DFT results

tetragonal RhYPO (P4/nmm, No. 129) / DFT-r2SCAN / formation energy per atom: -2.25 eV atom⁻¹
orthorhombic Ag2CeSrF8 (Pmmm, No. 47) / DFT-r2SCAN / formation energy per atom: -3.11 eV atom⁻¹
tetragonal Bi2Y2Cs2S (I4/mmm, No. 139) / r²SCAN+rVV10 / formation energy per atom: -1.27 eV atom⁻¹
monoclinic Al4CaSi2O11 (Cc, No. 9) / DFT-r2SCAN / formation energy per atom: -3.19 eV atom⁻¹
tetragonal ordered ScIn0.5Al0.5 (P4/mmm, No. 123) / DFT-r2SCAN / formation energy per atom: -0.51 eV atom⁻¹
tetragonal Al4Au3Y2Ge (P-4m2, No. 115) / DFT-r2SCAN / formation energy per atom: -0.71 eV atom⁻¹
BaSrCa2Ni (P4/mmm) / DFT-r2SCAN / formation energy per atom: 0.02 eV atom⁻¹
monoclinic Tl2Ag3P3O12 (C2/c, No. 15) / DFT-r2SCAN / formation energy per atom: -1.55 eV atom⁻¹
YB3O6 (Ibam) / DFT-r2SCAN / formation energy per atom: -2.97 eV atom⁻¹
orthorhombic ordered ScSb0.25As0.75 (Cmmm, No. 65) / DFT-r2SCAN / formation energy per atom: -1.45 eV atom⁻¹
CaSiO3 (C2/c) / DFT-r2SCAN / formation energy per atom: -3.23 eV atom⁻¹ [expt.: CaSiO3 (phase not stated): formation enthalpy = -1630 kJ/mol (298 K)]
triclinic C18H12N2O2 (P-1, No. 2) / r²SCAN+rVV10 / formation energy per atom: 0.01 eV atom⁻¹
cubic TaNiBa2O6 (Fm-3m, No. 225) / r²SCAN+U / formation energy per atom: -2.76 eV atom⁻¹
YPd5Au2 (I4/mmm) / DFT-r2SCAN / formation energy per atom: -0.49 eV atom⁻¹
Hf2Ta3Ga4 (P21/c) / DFT-r2SCAN / formation energy per atom: -0.47 eV atom⁻¹
orthorhombic Rh5Ti2As (Pbam, No. 55) / DFT-r2SCAN / formation energy per atom: -0.81 eV atom⁻¹